Relaxed structures from a DFT study of Ti on Si's site near the interface of SiO2 on Si0.75Ge0.25(001) strained to Si

They can include metastable forms and reference structures, such as a clean host or a free molecule. Learned potentials proposed many of the starting structures, and made any amorphous part.

A periodic cell (Ge20H6O69Si112Ti), relaxed in r2SCAN:
208
Lattice="10.8886 0 0 0 10.8886 0 0.5327 0.1803 30.2467" pbc="T T T"
O 2.834 8.21 0.148
O 8.35 2.72 0.246
Si 4.413 4.129 0.625
Si 1.674 7.116 0.587
Si 3.955 9.333 0.62
Si 1.285 1.305 0.711
Si 9.152 9.109 0.738
Si 7.269 1.576 0.753
Si 9.455 3.797 0.836
Si 7.463 7.387 0.752
Si 2.829 5.431 1.838
Si 5.596 8.217 1.935
Si 2.838 0.053 1.953
Si 5.695 2.779 2.037
Si 8.33 5.537 1.962
Si 0.109 8.212 1.955
Si 8.309 10.86 2.084
Si 0.07 2.64 2.179
Si 4.222 6.788 3.248
Si 4.229 1.414 3.309
Si 1.522 4.094 3.318
Si 1.486 9.564 3.328
Si 7.011 4.158 3.385
Si 9.715 6.816 3.366
Si 6.869 9.563 3.398
Si 9.635 1.29 3.503
Si 2.887 8.183 4.638
Si 2.894 2.77 4.698
Ge 5.55 5.456 4.731
Si 8.313 8.197 4.698
Ge 5.522 0.034 4.775
Si 8.328 2.764 4.763
Ge 0.156 5.426 4.755
Ge 0.143 10.831 4.826
Ge 1.539 1.403 6.136
Si 4.21 4.085 6.143
Ge 1.556 6.847 6.117
Ge 6.963 6.846 6.132
Si 4.172 9.508 6.125
Ge 6.948 1.419 6.159
Si 9.679 4.066 6.165
Si 9.629 9.487 6.175
Si 0.144 2.731 7.543
Si 5.566 2.764 7.535
Si 8.321 5.435 7.508
Si 2.888 5.453 7.523
Si 0.135 8.164 7.516
Si 5.561 8.2 7.512
Si 2.862 10.879 7.518
Si 8.31 10.894 7.528
Si 4.205 1.384 8.856
Si 9.655 1.373 8.901
Si 1.534 4.075 8.875
Si 6.967 4.087 8.886
Si 4.224 6.832 8.893
Si 9.674 6.797 8.862
Si 1.495 9.521 8.875
Si 6.936 9.54 8.875
Si 8.318 8.168 10.197
Si 2.9 2.743 10.251
Si 8.317 2.748 10.278
Ge 5.592 5.441 10.278
Ge 11.026 5.409 10.251
Si 2.867 8.2 10.256
Ge 5.546 10.913 10.253
Ge 11.01 10.863 10.283
Si 9.614 9.471 11.634
Ge 1.548 1.378 11.66
Ge 6.914 1.412 11.692
Si 4.238 4.065 11.678
Si 9.679 4.069 11.68
Ge 1.534 6.792 11.66
Ge 7.008 6.833 11.673
Si 4.187 9.562 11.658
Si 11.054 2.727 13.031
Si 10.952 8.098 12.996
Si 5.587 8.233 12.969
Si 8.246 10.82 12.982
Si 5.559 2.78 13.146
Si 2.931 5.427 13.053
Si 8.367 5.436 13.075
Si 2.874 10.9 13.098
Si 9.623 1.301 14.24
Si 4.312 6.873 14.339
Si 1.437 9.436 14.286
Si 1.565 4.06 14.398
Si 6.899 9.515 14.418
Si 4.197 1.401 14.524
Si 7.012 4.137 14.475
Si 9.672 6.794 14.501
Si 2.85 8.161 15.638
Si 10.916 10.758 15.561
Si 8.388 2.66 15.699
Ge 11.111 5.405 15.838
Ge 5.814 5.731 15.821
Si 8.282 8.203 15.807
Si 3.036 2.944 15.903
Ge 5.583 10.906 15.877
O 1.087 0.858 16.326
Si 10.098 3.594 16.998
Si 4.258 4.548 17.019
Si 7.275 1.172 17.128
Si 1.911 6.565 17.061
Si 3.975 9.591 17.072
Si 9.411 9.789 17.053
O 2.347 2.616 17.416
Si 0.844 1.985 17.465
Ge 6.961 7.157 17.515
O 3.099 5.57 17.57
O 8.363 10.932 17.604
H 3.036 10.509 17.773
O 5.003 3.916 18.318
H 9.65 3.951 18.354
O 1.338 7.25 18.424
O 10.001 9.056 18.4
O 6.766 1.953 18.467
Si 5.354 8.562 18.606
O 0.405 1.202 18.816
Si 6.28 3.353 19.114
O 7.51 4.408 19.149
O 9.572 6.264 19.237
Ti 10.729 7.677 19.297
Si 7.983 5.946 19.394
O 5.912 9.884 19.432
O 4.787 7.541 19.77
Si 10.955 1.324 20.391
O 5.798 3.111 20.621
O 9.357 1.238 20.704
O 0.642 2.748 20.858
O 11.188 8.284 20.938
Si 5.658 10.439 20.94
O 4.636 0.798 21.049
O 7.701 6.29 20.972
O 0.761 10.948 21.149
O 3.226 2.994 21.297
Si 4.595 7.699 21.377
Si 4.682 2.354 21.503
O 7.075 10.929 21.509
O 1.603 5.079 21.595
O 3.057 7.359 21.729
Si 8.602 0.357 21.849
Si 1.75 3.456 21.789
O 5.007 9.214 21.787
Si 11.014 9.619 21.835
O 9.415 9.855 22.01
O 5.503 6.668 22.217
Si 6.997 6.098 22.422
Si 2.326 6.173 22.545
O 6.977 4.543 22.895
O 5.193 2.538 23.033
O 8.649 1.151 23.248
O 1.413 2.97 23.289
O 0.82 9.375 23.271
O 3.438 5.317 23.351
O 1.339 6.805 23.644
O 7.69 6.968 23.6
Si 6.172 3.522 23.874
H 1.883 3.345 24.041
Si 0.653 8.118 24.279
O 9.995 7.768 24.454
Si 8.061 1.269 24.74
O 7.141 2.602 24.783
O 5.302 4.421 24.9
Si 3.884 5.178 24.886
Si 8.571 7.233 24.93
O 7.205 10.817 25.117
O 2.715 4.252 25.534
O 4.008 6.625 25.58
O 9.317 1.466 25.74
O 8.726 5.832 25.746
O 1.282 8.498 25.702
O 7.954 8.382 25.9
O 5.443 8.859 25.935
H 2.754 10.549 25.997
Si 6.89 9.583 26.133
O 0.761 2.703 26.39
Si 4.555 7.701 26.663
Si 2.133 9.43 26.715
Si 2.034 3.589 26.841
Si 10.155 2.255 26.868
O 9.364 3.632 27.217
Si 8.98 5.212 27.221
O 3.292 8.459 27.339
O 3.136 2.644 27.544
O 5.306 4.181 27.647
O 6.938 10.22 27.628
O 5.429 6.863 27.749
O 1.639 4.796 27.828
O 10.197 6.055 27.912
O 1.151 10.025 27.854
O 5.381 1.475 27.969
O 10.34 1.208 28.099
O 7.62 5.384 28.069
Si 4.578 2.85 28.239
Si 6.036 5.473 28.326
Si 6.17 0.26 28.709
Si 0.59 5.562 28.782
Si 11.013 10.805 28.826
O 9.911 9.758 29.402
O 1.394 6.769 29.496
O 5.128 10.216 29.528
H 7.715 7.336 29.563
O 7.244 0.96 29.687
O 4.412 3.149 29.825
H 2.34 2.391 29.932
O 10.923 4.496 29.852
O 5.769 5.393 29.931
O 0.887 0.391 30.165

A periodic cell (Ge20H6O69Si112Ti), relaxed in HSE06:
208
Lattice="10.8886 0 0 0 10.8886 0 0.5327 0.1803 30.2467" pbc="T T T"
O 2.835 8.191 0.18
O 8.339 2.709 0.279
Si 4.414 4.126 0.639
Si 1.677 7.097 0.612
Si 3.952 9.316 0.648
Si 1.284 1.279 0.726
Si 7.261 1.563 0.773
Si 7.469 7.375 0.784
Si 9.156 9.1 0.762
Si 9.449 3.781 0.863
Si 2.836 5.421 1.861
Si 2.827 0.028 1.977
Si 5.686 2.764 2.05
Si 8.328 5.521 1.989
Si 0.108 8.195 1.973
Si 5.597 8.202 1.956
Si 8.304 10.847 2.101
Si 0.069 2.618 2.191
Si 4.22 1.398 3.32
Si 1.523 4.075 3.326
Si 4.222 6.776 3.268
Si 1.481 9.542 3.348
Si 7.004 4.141 3.399
Si 9.713 6.802 3.382
Si 6.868 9.549 3.412
Si 9.631 1.276 3.517
Si 2.891 2.755 4.708
Ge 5.546 5.44 4.745
Si 2.886 8.168 4.654
Si 8.311 8.184 4.708
Si 8.325 2.751 4.772
Ge 0.156 5.409 4.762
Ge 0.137 10.814 4.838
Ge 5.517 10.908 4.783
Ge 1.534 1.389 6.145
Ge 1.554 6.83 6.127
Ge 6.961 6.833 6.141
Si 4.168 9.494 6.135
Ge 6.944 1.404 6.167
Si 4.205 4.07 6.152
Si 9.676 4.051 6.172
Si 9.623 9.471 6.185
Si 0.138 2.718 7.548
Si 5.563 2.75 7.539
Si 2.886 5.437 7.531
Si 8.32 5.42 7.512
Si 11.019 8.149 7.519
Si 5.557 8.187 7.518
Si 2.859 10.864 7.523
Si 8.306 10.879 7.533
Si 4.201 1.371 8.856
Si 9.649 1.361 8.902
Si 1.53 4.06 8.876
Si 6.965 4.072 8.886
Si 4.219 6.82 8.895
Si 9.67 6.784 8.862
Si 1.492 9.505 8.874
Si 6.932 9.526 8.877
Si 2.897 2.729 10.248
Ge 11.023 5.398 10.249
Si 8.315 8.155 10.194
Si 8.312 2.733 10.276
Ge 5.589 5.428 10.273
Si 2.862 8.187 10.255
Ge 11.005 10.849 10.278
Ge 5.542 10.9 10.252
Si 9.609 9.459 11.628
Ge 1.544 1.363 11.653
Ge 6.908 1.4 11.692
Si 4.233 4.051 11.671
Si 9.672 4.057 11.673
Ge 1.529 6.781 11.661
Ge 7.002 6.821 11.668
Si 4.179 9.55 11.652
Si 11.047 2.714 13.015
Si 2.929 5.412 13.045
Si 10.946 8.092 12.992
Si 5.577 8.221 12.958
Si 8.242 10.803 12.975
Si 5.548 2.769 13.141
Si 8.361 5.423 13.065
Si 2.87 10.885 13.092
Si 9.622 1.289 14.223
Si 4.305 6.862 14.328
Si 1.435 9.427 14.284
Si 1.559 4.043 14.377
Si 6.889 9.499 14.405
Si 4.186 1.388 14.516
Si 7.004 4.126 14.46
Si 9.66 6.785 14.485
Si 10.905 10.748 15.549
Si 2.847 8.148 15.63
Si 8.381 2.646 15.67
Ge 11.106 5.394 15.802
Ge 5.808 5.723 15.808
Si 8.261 8.183 15.793
Si 3.018 2.93 15.889
Ge 5.576 10.891 15.864
O 1.06 0.836 16.343
Si 10.085 3.594 16.962
Si 4.247 4.534 16.998
Si 1.901 6.545 17.039
Si 9.393 9.771 17.023
Si 7.273 1.163 17.105
Si 3.973 9.577 17.066
O 2.324 2.608 17.395
Si 0.821 1.986 17.455
O 3.089 5.555 17.548
Ge 6.947 7.142 17.514
O 8.356 10.919 17.575
H 3.029 10.497 17.755
O 5.003 3.905 18.288
H 9.621 3.974 18.306
O 6.769 1.955 18.436
O 1.303 7.217 18.394
O 9.99 9.027 18.357
Si 5.345 8.554 18.611
O 0.373 1.242 18.821
Si 6.272 3.343 19.094
O 7.499 4.398 19.149
O 9.555 6.268 19.246
Ti 10.714 7.669 19.266
Si 7.972 5.934 19.4
O 5.902 9.875 19.434
O 4.785 7.54 19.781
Si 10.933 1.345 20.396
O 5.774 3.092 20.592
O 9.339 1.257 20.723
O 0.622 2.761 20.876
O 11.19 8.304 20.881
Si 5.646 10.435 20.937
O 4.619 0.787 21.038
O 7.69 6.269 20.976
O 0.741 10.961 21.131
O 3.208 2.982 21.29
Si 4.596 7.7 21.386
Si 4.665 2.343 21.484
O 7.06 10.934 21.503
O 1.608 5.076 21.605
O 3.063 7.352 21.738
Si 8.589 0.347 21.845
Si 1.744 3.455 21.796
O 4.999 9.217 21.79
Si 10.999 9.622 21.793
O 9.399 9.841 21.954
O 5.515 6.688 22.235
Si 6.998 6.093 22.431
Si 2.32 6.177 22.552
O 6.95 4.541 22.903
O 5.18 2.529 23.009
O 0.792 9.377 23.231
O 8.648 1.093 23.266
O 1.417 2.967 23.295
O 3.422 5.329 23.375
O 1.311 6.818 23.623
O 7.72 6.944 23.604
Si 6.149 3.504 23.864
H 1.873 3.349 24.05
Si 0.646 8.139 24.259
O 9.995 7.8 24.489
Si 8.048 1.25 24.746
O 7.125 2.578 24.754
O 5.271 4.378 24.901
Si 3.87 5.161 24.903
Si 8.578 7.233 24.942
O 7.189 10.81 25.148
O 2.691 4.248 25.547
O 4.017 6.598 25.606
O 9.298 1.474 25.745
O 1.318 8.54 25.653
O 8.752 5.841 25.764
O 7.931 8.372 25.903
O 5.429 8.845 25.964
H 2.785 10.572 26.054
Si 6.873 9.573 26.154
O 0.754 2.685 26.409
Si 4.543 7.683 26.685
Si 2.138 9.435 26.718
Si 10.144 2.246 26.876
Si 2.022 3.577 26.855
O 9.365 3.63 27.225
Si 8.985 5.209 27.235
O 3.272 8.438 27.343
O 3.135 2.646 27.555
O 6.916 10.208 27.65
O 5.317 4.165 27.665
O 1.62 4.774 27.847
O 5.412 6.847 27.776
O 1.122 10.001 27.841
O 10.194 6.042 27.947
O 5.365 1.464 28.006
O 10.322 1.185 28.094
O 7.616 5.387 28.065
Si 4.573 2.846 28.257
Si 6.036 5.462 28.341
Si 6.159 0.25 28.736
Si 0.585 5.541 28.811
Si 11.004 10.79 28.825
O 9.913 9.747 29.427
O 1.402 6.736 29.527
H 7.726 7.315 29.598
O 5.126 10.207 29.564
O 7.235 0.95 29.708
O 4.396 3.161 29.837
O 10.915 4.483 29.883
O 5.781 5.377 29.945
H 2.373 2.372 29.974
O 0.898 0.387 30.146

A periodic cell (Ge20H6O69Si112Ti, charge -1, net moment 1 μB), relaxed in HSE06:
208
Lattice="10.8886 0 0 0 10.8886 0 0.5327 0.1803 30.2467" pbc="T T T"
O 2.841 8.2 0.17
O 8.346 2.717 0.274
Si 1.687 7.109 0.625
Si 1.299 1.291 0.741
Si 4.423 4.131 0.655
Si 3.958 9.32 0.66
Si 7.271 1.573 0.787
Si 7.482 7.384 0.804
Si 9.165 9.107 0.776
Si 9.453 3.784 0.878
Si 2.843 5.428 1.87
Si 2.836 0.032 1.988
Si 8.338 5.525 2.002
Si 0.114 8.203 1.985
Si 5.602 8.211 1.965
Si 5.695 2.773 2.063
Si 8.312 10.853 2.111
Si 0.073 2.621 2.2
Si 4.226 1.407 3.328
Si 1.534 4.077 3.33
Si 4.227 6.788 3.276
Si 7.016 4.148 3.412
Si 9.721 6.81 3.392
Si 1.49 9.547 3.359
Si 6.877 9.553 3.421
Si 9.633 1.284 3.529
Si 2.898 2.761 4.708
Si 2.892 8.172 4.656
Si 8.319 8.19 4.704
Si 8.328 2.758 4.777
Ge 0.159 5.406 4.765
Ge 5.549 5.446 4.751
Ge 0.139 10.818 4.845
Ge 5.519 10.909 4.788
Ge 1.561 6.832 6.131
Ge 6.971 6.843 6.147
Si 4.17 9.493 6.14
Ge 1.544 1.397 6.151
Ge 6.949 1.409 6.172
Si 4.207 4.072 6.156
Si 9.678 4.051 6.179
Si 9.623 9.47 6.188
Si 0.136 2.718 7.547
Si 5.558 2.752 7.538
Si 2.888 5.432 7.53
Si 8.322 5.415 7.511
Si 11.015 8.147 7.515
Si 5.554 8.189 7.517
Si 2.862 10.859 7.522
Si 8.306 10.873 7.53
Si 4.199 1.372 8.853
Si 9.645 1.362 8.895
Si 1.533 4.056 8.874
Si 6.968 4.067 8.88
Si 4.216 6.822 8.89
Si 9.666 6.786 8.859
Si 1.494 9.499 8.866
Si 6.935 9.523 8.875
Si 2.893 2.724 10.242
Ge 11.017 5.392 10.241
Si 2.859 8.184 10.244
Si 8.312 8.151 10.187
Ge 5.538 10.895 10.245
Si 8.31 2.731 10.266
Ge 5.582 5.419 10.262
Ge 10.997 10.839 10.265
Ge 1.537 1.356 11.644
Si 4.172 9.546 11.646
Si 9.603 9.45 11.623
Ge 6.908 1.398 11.687
Si 4.229 4.043 11.664
Si 9.666 4.051 11.665
Ge 1.528 6.778 11.655
Ge 6.997 6.817 11.66
Si 5.566 8.215 12.947
Si 11.037 2.707 13.003
Si 2.924 5.401 13.034
Si 10.938 8.086 12.982
Si 8.238 10.792 12.966
Si 5.538 2.762 13.131
Si 8.354 5.413 13.053
Si 2.862 10.876 13.082
Si 9.616 1.28 14.214
Si 4.296 6.855 14.318
Si 1.427 9.42 14.274
Si 1.553 4.034 14.363
Si 6.997 4.117 14.449
Si 6.88 9.492 14.393
Si 4.176 1.382 14.504
Si 9.651 6.779 14.471
Si 10.895 10.738 15.539
Si 2.839 8.139 15.622
Si 8.372 2.636 15.659
Ge 11.098 5.385 15.787
Ge 5.799 5.713 15.797
Si 8.252 8.175 15.78
Si 3.01 2.924 15.876
Ge 5.567 10.885 15.853
O 1.047 0.816 16.353
Si 10.075 3.586 16.948
Si 4.237 4.528 16.986
Si 1.891 6.535 17.026
Si 9.381 9.763 17.01
Si 7.264 1.155 17.095
Si 3.966 9.569 17.058
Si 0.814 1.983 17.445
O 2.317 2.602 17.387
O 3.08 5.547 17.545
Ge 6.938 7.135 17.504
O 8.346 10.911 17.573
H 3.026 10.484 17.76
O 4.994 3.9 18.282
H 9.617 3.962 18.297
O 9.98 9.021 18.349
O 6.763 1.949 18.433
O 1.291 7.204 18.386
Si 5.34 8.547 18.603
O 0.372 1.256 18.826
Si 6.263 3.338 19.084
O 7.49 4.394 19.153
O 9.548 6.262 19.251
Ti 10.706 7.665 19.254
Si 7.961 5.933 19.392
O 5.898 9.867 19.434
O 4.78 7.538 19.782
Si 10.93 1.348 20.396
O 5.763 3.089 20.585
O 9.335 1.257 20.725
O 0.613 2.759 20.898
O 11.188 8.303 20.872
Si 5.645 10.429 20.933
O 4.617 0.781 21.04
O 7.685 6.267 20.975
O 0.738 10.961 21.129
O 3.202 2.971 21.302
Si 4.595 7.698 21.385
Si 4.663 2.338 21.483
O 7.057 10.93 21.503
O 1.61 5.073 21.612
O 3.062 7.353 21.743
Si 8.587 0.343 21.844
Si 1.741 3.453 21.809
O 4.998 9.214 21.793
Si 10.998 9.618 21.784
O 9.397 9.838 21.952
O 5.512 6.687 22.237
Si 6.997 6.093 22.429
Si 2.319 6.177 22.557
O 6.949 4.541 22.903
O 5.184 2.525 23.006
O 0.793 9.375 23.223
O 8.647 1.088 23.266
O 1.418 2.975 23.312
O 3.421 5.332 23.382
O 1.306 6.817 23.624
O 7.717 6.942 23.606
Si 6.15 3.503 23.863
H 1.874 3.363 24.064
Si 0.644 8.142 24.257
O 9.99 7.809 24.481
Si 8.054 1.252 24.749
O 7.128 2.579 24.751
O 5.269 4.373 24.9
Si 3.873 5.165 24.91
Si 8.577 7.237 24.944
O 7.197 10.814 25.156
O 2.691 4.258 25.555
O 4.031 6.604 25.604
O 1.316 8.543 25.648
O 9.309 1.485 25.739
O 8.761 5.847 25.764
O 7.931 8.376 25.904
O 5.432 8.852 25.974
H 2.789 10.567 26.047
Si 6.877 9.579 26.168
O 0.761 2.693 26.417
Si 4.548 7.687 26.692
Si 2.136 9.437 26.717
Si 10.15 2.252 26.881
Si 2.029 3.585 26.869
O 9.367 3.636 27.221
Si 8.993 5.217 27.24
O 3.269 8.436 27.338
O 3.147 2.654 27.556
O 5.327 4.171 27.666
O 6.923 10.216 27.658
O 5.416 6.851 27.78
O 1.12 10.01 27.831
O 1.628 4.781 27.859
O 10.207 6.047 27.943
O 5.373 1.47 28.008
O 10.323 1.188 28.091
O 7.622 5.398 28.06
Si 4.584 2.853 28.267
Si 6.043 5.466 28.351
Si 6.165 0.258 28.752
Si 0.591 5.55 28.826
Si 11.013 10.799 28.833
O 9.926 9.758 29.435
O 1.409 6.745 29.534
H 7.735 7.32 29.617
O 5.129 10.214 29.568
O 7.241 0.963 29.715
O 4.407 3.171 29.841
O 10.91 4.489 29.885
O 5.79 5.379 29.95
H 2.387 2.393 29.995
O 0.925 0.406 30.132
